DFT results

crystal; space group; theory; volume [Å³ per atom]
CsFeVO4; C2, #5; r2SCAN+U; 20
LiScTi3O8; R3m, #160; r2SCAN; 12
Nb2SiTe4; P21/c, #14; r2SCAN+rVV10; 26
CuRhCl4; Imma, #74; r2SCAN; 22